Compound & Symmetry & Method & Result \\
\hline
ScTcC2 & #160 & r2SCAN & bulk modulus B_0 262 GPa \\
Ac4Cu2Te3 (1 0 -1) surface & #12 & r2SCAN & workfunction 2.84 eV \\
Cs6Ag3Ta2SbTe8Se4 & #70 & r2SCAN+rVV10 & bulk modulus B_0 15 GPa \\
CuMg4Zn4Be6AlTe16 & I-4 & r2SCAN & ΔE_f -0.59 eV/atom \\
Ba5Hg3O & #129 & r2SCAN+rVV10 & calculated VBM–CBM gap 0.00 eV \\
UTaC2 & Pnma & r2SCAN & bulk modulus B_0 227 GPa \\
CuMg2InW4O16 & #5 & HSE06 & magnetization M 0.00 μB per atom \\
LuTi2N2 & #71 & PBEsol & ΔE_f -1.62 eV/atom \\
LiNdRuSi & #129 & r2SCAN & cell volume per atom 23.2 Å3/atom \\
TiTa4N5 & #189 & r2SCAN & cell volume per atom 11.2 Å3/atom \\
CsGaS2-mC16 & - & QSGW & E_g^dir (QSGW) 5.93 eV \\
Ca12HgPb3Sn4As6Se10 & P-3m1 & r2SCAN+rVV10 & ΔE_f -1.46 eV/atom \\